BiSbTe3, 2D slab | LAK (remark: doubtful) | ionization energy: 5.18 eV
LaOBiS2, sheet, +3% biaxial strain in its plane | GGA-PBE | ionization energy: 5.45 eV
gallium(II) sulfide (GaS), 2D slab, biaxially strained in plane by +3.6% | GGA-PBEsol | ionization energy: 6.02 eV
W2SeTe3, 2D slab, +3% in-plane uniaxial strain perpendicular to the shortest lattice vector | rev-vdW-DF2 (remark: doubtful) | ionization energy: 4.68 eV
BiSbSe2Te, 2D slab, biaxially strained in plane by +2% | SCAN | ionization energy: 5.96 eV
tungsten dioxide (WO2), 2D slab | GGA-PBEsol | ionization energy: 6.34 eV
tin dioxide (SnO2), 2D slab | HSE | ionization energy: 9.60 eV
indium oxychloride (InOCl), 2D slab, biaxially strained in plane by +2.4% | optB88-vdW | ionization energy: 8.01 eV
InGaSe2, 2D slab | GGA-PBEsol (remark: doubtful) | ionization energy: 6.07 eV
Mo2SeS3, 2D slab | HSE03 (remark: doubtful) | ionization energy: 5.84 eV
boron antimonide (BSb), 2D slab | SCAN | ionization energy: 4.59 eV
In2GaAl3S9, 2D slab, at the lattice parameters of In2GaSb3S9 | HSEsol (remark: doubtful) | ionization energy: 7.46 eV